| formula | symmetry | case | experiment | functional | remark | electron affinity [eV] |
|---|---|---|---|---|---|---|
| monoclinic lutetium tantalate(001) surface | No. 13 | film thickness 5.2 Å | - | PBEsol | - | 3.6 |
| theta-aluminum oxide(100) surface | - | film thickness 17.4 Å | Al2O3 (amorphous): electron affinity = 3 eV | LDA | - | 3.0 |
| Si2N2O | Cmc21 | (010) surface, 5.5 Å film | - | PBE | - | 3.7 |
| silicon(111) surface | - | slab thickness 12.6 Å, H-passivated | - | HSEsol | - | 3.6 |
| GeSb2Se2Te2 | R3m | sheet, 2 layers | - | rev-vdW-DF2 | doubtful | 5.2 |
| orthorhombic antimony triselenide | No. 62 | atomically thin sheet, number of layers: 2 | Sb2Se3 (Pnma): electron affinity = 4.15 eV | HSE06 | - | 4.1 |
| α-PbO2-type titanium dioxide(100) surface | - | film thickness 4.5 Å | TiO2 (phase not stated): electron affinity = 4.2 eV (approximate, solar cell photoanode) | PBEsol | - | 4.8 |
| magnesium titanate | - | atomically thin sheet | - | HSE06 | - | 1.1 |
| trigonal BaNa2S2(11-20) surface | No. 164 | film thickness 6.8 Å | - | PBEsol | - | 2.2 |
| trigonal Cd2HgSeTe2(11-20) surface | No. 156 | film thickness 4.5 Å | - | r2SCAN | - | 3.7 |
| tetragonal cadmium chloride | No. 115 | atomically thin sheet, number of layers: 4 | - | PBEsol+D3(BJ) | - | 4.5 |
| orthorhombic As5Ga4In(100) surface | No. 44 | film thickness 8.3 Å | - | LDA | - | 4.1 |